Simulation summary

| crystal | symmetry | method | result |
|---|---|---|---|
| orthorhombic Sc3CoC4 | Immm, no. 71 | DFT (r2SCAN) | interband contribution to ε_2 at 0.5 eV 34; interband contribution to ε_2 at 0.75 eV 14; interband contribution to ε_2 at 1 eV 13; interband contribution to ε_2 at 1.25 eV 15; interband contribution to ε_2 at 1.5 eV 16; interband contribution to ε_2 at 2 eV 18 |
| tetragonal NbPt5Zn | P4/mmm, no. 123 | DFT (r2SCAN) | interband contribution to ε_2 at 3 eV 32; interband contribution to ε_2 at 5 eV 7.3 |